{"compound": "CaBiSbO6", "space_group": "P312, trigonal", "method": "r²SCAN", "V/N [Å³ per atom]": 14}
{"compound": "MoIr8", "space_group": "I4/mmm, tetragonal", "method": "SG4", "remark": "doubtful: it includes the strain energy of another functional's geometry", "formation energy [eV atom⁻¹]": -0.1}
{"compound": "Mg2Zn2S3Se", "space_group": "Pm", "system": "neutral S vacancy (site 3 of 3), 32-atom cell, from the pure elements", "method": "r²SCAN", "energy of formation [eV]": 4.3}
{"compound": "CaMnF6", "space_group": "C2/m, monoclinic", "system": "(100) surface plane, 7.8-Å-thick slab", "method": "r²SCAN", "magnetic moment [μB/atom]": 0.4}